Calculated properties

Task: estimate the hybrid DFT (HSE06) result for SrRh5P2 [Immm].
Answer: density of states within about 0.4 eV of the Fermi level 0.322 states/eV per atom

Q: What does r2SCAN+D3(BJ) give for AuHf₄Ir(110) [P4/mmm] (9.1 Å film)?
A: The density of states within about 0.2 eV of the Fermi level is 0.714 states/eV per atom.

Task: estimate the DSH result for Au substituting for Mg in MgCdS2 [P-4m2] (1 in 8).
Answer: calculated gap between filled and empty levels 1.743 eV, net spin moment of the cell 1 μB and largest spin moment on one atom 0.354 μB

Q: What does HLE16 give for the (100) surface of Mg2CdSe2Te [Cmc21] (19.6 Å film)?
A: The calculated smallest direct gap is 3.050 eV.

Q: What does WC give for a (010) film of Au2Zn2Al (about 14 Å thick (on the ordered crystal's own axes))?
A: The work function is 4.29 eV.

Q: What does DFT (r2SCAN) give for Ge₂Sn₂Y₃ [Cmcm]?
A: The mean distance from Sn to its 8 nearest neighbours is 3.065 Å.

Task: estimate the DFT-PBEsol result for AgPt₈ [I4/mmm].
Answer: density of states within about 0.4 eV of the Fermi level 1.037 states/eV per atom

Task: estimate the DFT (r2SCAN) result for a neutral Cd-on-Sn antisite in Cd3ZnSn2O8 [Imm2] (28-atom cell).
Answer: net spin moment of the cell 2 μB and largest spin moment on one atom 0.374 μB